UPtGe (space group Pnma, No. 62); r²SCAN; states at the Fermi level 0.56 per eV per atom